Ti3S5Se in P3m1 by HSE06+D3(BJ) -> theoretical smallest direct gap 1.361 eV
MgPdRhZn in #216 by r²SCAN (remark: without LO-TO splitting) -> ω_max(Γ) 303 cm-1